Computed values

adsorbate-free Cu (111) facet, surface Cu atom (bonded to 9 Cu, and to Hf of the adsorbate; 0.1 Å above the adsorbate-free surface's top heavy atom) beside intact adsorbed Hf(NEtMe)4, surface concentration Γ = 0.67 nm⁻² by r2SCAN on r2SCAN+rVV10 geometries -> Bader charge of Cu (ground state) -0.10 e, Bader charge of Cu (with the core hole, counting its charge) 0.38 e